First-principles data

tetragonal Ba1 Ge2 Mn2 (I4/mmm) by SOGGA -> net magnetic moment μ 0.85 μ_B/atom